First-principles data

HSE06 run on Ti₃TaN (Pm3̄m), V_Ti×, 40-atom cell, chemical potentials of the pure elements (remark: doubtful: it includes the strain energy of another functional's geometry) finished: formation energy = 5.1 eV
r2SCAN run on Ti₂Al₂Hf₂C₅ (R3̄m), Hf_Al×, 33-atom cell, chemical potentials of the pure elements finished: formation energy = 0.6 eV
MACE-MPA-0 (machine-learned potential) run on Ba2MgAl7 (P-4m2), neutral Al vacancy (site 1 of 5), 30-atom cell, from the pure elements finished: formation energy = 1.8 eV
BEEF-vdW run on Nb3WMo2 (Cmmm), neutral Nb-on-Mo antisite, 24-atom cell, from the pure elements (remark: doubtful: it includes the strain energy of another functional's geometry) finished: formation energy = 0.3 eV
r2SCAN+SOC run on Sc5BiSe4 (Immm), neutral Se vacancy (site 2 of 2), 30-atom cell, from the pure elements (remark: doubtful: it includes the strain energy of another functional's geometry) finished: formation energy = 4.3 eV
PBEsol run on TiNbMo6 (Amm2), neutral Ti-on-Mo antisite (site 4 of 4), 32-atom cell, from the pure elements finished: formation energy = 0.0 eV
LDA run on SiGe (P2₁/m), Ge_Si× (next to 3 Ge and 1 Si), 48-atom supercell, Ge-rich conditions (remark: doubtful: it includes the strain energy of another functional's geometry) finished: formation energy = 0.0 eV
PBEsol run on Ca₂Cu₃ZnGe₄ (P4̄m2), V_Ge× (site 3 of 3), 30-atom cell, chemical potentials of the pure elements finished: formation energy = 2.1 eV
r2SCAN+SOC run on Hg₂Zn₅S₆Se (P1), V_Zn× (site 3 of 5), 28-atom cell, chemical potentials of the pure elements (remark: doubtful: it includes the strain energy of another functional's geometry) finished: formation energy = 4.1 eV
PET-OMAD-S (machine-learned potential) run on TiAg₂Al₉ (P4/mmm), V_Al× (site 2 of 4), 48-atom cell, chemical potentials of the pure elements finished: formation energy = 0.3 eV
HSE06 run on Al₄P₂AsSb (Amm2), As_Sb×, 48-atom cell, chemical potentials of the pure elements (remark: doubtful: it includes the strain energy of another functional's geometry) finished: formation energy = -1.1 eV
r2SCAN run on TaV₂Si₆ (C222), Vac_V×, 36-atom cell, chemical potentials of the pure elements finished: formation energy = 3.5 eV
rVV10 run on ZrSn₄S₂Se₈ (P3m1), V_Se× (site 5 of 8), 45-atom cell, chemical potentials of the pure elements finished: formation energy = 0.9 eV
PBEsol run on FePt₂Ni₅ (Cmmm), V_Fe×, 32-atom cell, chemical potentials of the pure elements finished: formation energy = 1.9 eV
BEEF-vdW run on Ta₄WC₂N₃ (P3m1), V_N× (site 1 of 3), 40-atom cell, chemical potentials of the pure elements (remark: doubtful: it includes the strain energy of another functional's geometry) finished: formation energy = 3.9 eV
r2SCAN run on Zr₃Pd₅ (P4/mmm), Zr_Pd× (site 2 of 3), 32-atom supercell, Zr-rich conditions finished: formation energy = 1.2 eV
r2SCAN+rVV10 run on Ni₇Sn (Fm3̄m), V_Ni× (next to 12 Ni), 32-atom supercell, Sn-rich conditions finished: formation energy = 1.9 eV
r2SCAN run on Zr₃Fe₂Rh (P4/mmm), V_Zr× (next to 8 Fe and 6 Zr), 24-atom cell, chemical potentials of the pure elements finished: formation energy = 3.7 eV
r2SCAN run on Hf₆PtIn₂ (P6̄2m), V_In×, 27-atom cell, chemical potentials of the pure elements finished: formation energy = 2.9 eV
r2SCAN run on Sc4Pd2AgGa (R-3m), neutral Ag vacancy, 32-atom cell, from the pure elements finished: formation energy = 0.9 eV
OFR2 run on NiPtBi₂O₈ (P2/m), Ni_Bi×, 24-atom cell, chemical potentials of the pure elements (remark: doubtful: it includes the strain energy of another functional's geometry) finished: formation energy = 2.0 eV
r2SCAN run on CrIr₅ (Amm2), V_Cr×, 36-atom supercell, Cr-rich conditions finished: formation energy = 2.3 eV
HSE06 run on MgZn₃S₂Te₂ (Pm), Mg_Zn× (site 1 of 3), 32-atom cell, chemical potentials of the pure elements (remark: doubtful: it includes the strain energy of another functional's geometry) finished: formation energy = -0.8 eV
r2SCAN+rVV10 run on La₂NiPtO₆ (C2/m), Hᵢ×, 30-atom cell, chemical potentials of the pure elements (remark: not the ground state; doubtful: it includes the strain energy of another functional's geometry) finished: formation energy = 1.2 eV
MACE-MPA-0 (machine-learned potential) run on CsCuS (Cmcm), S_Cu×, 36-atom cell, chemical potentials of the pure elements finished: formation energy = 0.6 eV
r2SCAN+D3(BJ) run on NbW₃S₆Te₂ (Cm), V_S× (site 3 of 6), 24-atom cell, chemical potentials of the pure elements finished: formation energy = 3.2 eV
HSE06 run on Hf₃Zr₂C₂N₃ (I4mm), V_C× (next to 5 Hf and 1 Zr), 50-atom cell, chemical potentials of the pure elements (remark: doubtful: it includes the strain energy of another functional's geometry) finished: formation energy = 1.8 eV
optB88-vdW run on In3AlAs4 (R-3m), neutral As vacancy (next to 3 Al and 3 In), 32-atom cell, from the pure elements (remark: doubtful: it includes the strain energy of another functional's geometry) finished: formation energy = 0.5 eV
BEEF-vdW run on Ba₂AuIn₄Ge₃ (P4̄m2), In_Ba×, 30-atom cell, chemical potentials of the pure elements (remark: doubtful: it includes the strain energy of another functional's geometry) finished: formation energy = 2.1 eV
PBEsol run on BaCrNiAs₂ (I4̄m2), V_Ba×, 25-atom cell, chemical potentials of the pure elements finished: formation energy = 2.5 eV
HSE06 run on Mo₂V₂S₃Te₅ (P3m1), Vac_Mo× (site 1 of 2), 36-atom cell, chemical potentials of the pure elements (remark: doubtful: it includes the strain energy of another functional's geometry) finished: formation energy = 4.1 eV
r2SCAN+D3(BJ)-ATM run on In3Al2N5 (I-4m2), neutral Al vacancy, 50-atom cell, from the pure elements finished: formation energy = 9.1 eV